{"compound": "ordered Ge0.5Si0.5S2", "space_group": "I-4", "system": "Mn_{Ge} center", "method": "HSE06", "donor level (0/1+) above Ev [eV]": 0.27, "donor level (0/1+) below Ec [eV]": 3.31, "acceptor level (1−/0) above Ev [eV]": 1.05, "acceptor level (1−/0) below Ec [eV]": 2.53, "double acceptor level (2−/1−) above Ev [eV]": 2.17, "double acceptor level (2−/1−) below Ec [eV]": 1.41}
{"compound": "BeCd3S4", "space_group": "P-43m", "system": "H_{i} center", "method": "r2SCAN with HSE06 band edges", "transition level (1−/1+) above Ev [eV]": 2.12, "transition level (1−/1+) below Ec [eV]": 0.64}
{"compound": "V2ZrCaO8", "space_group": "I-4m2", "system": "Al_{Zr} center", "method": "r2SCAN with HSE06 band edges", "acceptor level (1−/0) above Ev [eV]": 1.04, "acceptor level (1−/0) below Ec [eV]": 2.94}
{"compound": "SnAg2Se2S", "space_group": "Cmc21", "system": "H_{i} center", "method": "r2SCAN+rVV10 with HSE06 band edges", "donor level (0/1+) above Ev [eV]": 0.80, "donor level (0/1+) below Ec [eV]": 0.01}